DFT results

We ran DFT-PBEsol on Zr$_4$PtCu (space group I422, #97) and found that its wavenumber of the lowest-lying optical phonon at the Brillouin zone centre (negative if imaginary) is 105.0 cm⁻¹.

We ran DFT-PBEsol on LaRhBN (space group P4/nmm) and found that its wavenumber of the lowest-lying optical phonon at the Brillouin zone centre (negative if imaginary) is 110.2 cm⁻¹.

When Fe$_4$Co$_5$ (space group I4/mmm, #139) is calculated with PET-OMat-S (machine-learned potential), the wavenumber of the lowest-lying optical phonon at the Brillouin zone centre (negative if imaginary) is 99.05 cm⁻¹.

When gallium tantalate (space group C2/m, #12) is calculated with MACE-MPA-0 (machine-learned potential), the wavenumber of the lowest-lying optical phonon at the Brillouin zone centre (negative if imaginary) is 94.23 cm⁻¹.

When IrPd$_8$ (space group I4/mmm, #139) is calculated with SevenNet-0 (machine-learned potential), the wavenumber of the lowest-lying optical phonon at the Brillouin zone centre (negative if imaginary) is 77.68 cm⁻¹.

We ran DFT-PBEsol on W2P3 (space group C2/m) and found that its wavenumber of the lowest-lying optical phonon at the Brillouin zone centre (negative if imaginary) is 121.2 cm⁻¹.

When LaIrSb (space group P$\bar{6}$2m, #189) is calculated with DFT-r2SCAN, the wavenumber of the lowest-lying optical phonon at the Brillouin zone centre (negative if imaginary) is 43.21 cm⁻¹.

When LaYBC2 (space group I4mm) is calculated with PET-OMat-S (machine-learned potential), the wavenumber of the lowest-lying optical phonon at the Brillouin zone centre (negative if imaginary) is 115.3 cm⁻¹.

We ran MACE-MPA-0 (machine-learned potential) on ScPtAgZn (space group F-43m) and found that its wavenumber of the lowest-lying optical phonon at the Brillouin zone centre (negative if imaginary) is 72.56 cm⁻¹.

We ran MACE-MPA-0 (machine-learned potential) on Mn$_2$Fe$_2$Co$_3$ (space group Imm2, #44) and found that its wavenumber of the lowest-lying optical phonon at the Brillouin zone centre (negative if imaginary) is 67.45 cm⁻¹.

We ran DFT-r2SCAN on SrCu$_2$Sn (space group P6$_3$/mmc, #194) and found that its wavenumber of the lowest-lying optical phonon at the Brillouin zone centre (negative if imaginary) is 41.69 cm⁻¹.

When AgCu2 (space group P3112) is calculated with DFT-PBEsol, the wavenumber of the lowest-lying optical phonon at the Brillouin zone centre (negative if imaginary) is 72.29 cm⁻¹.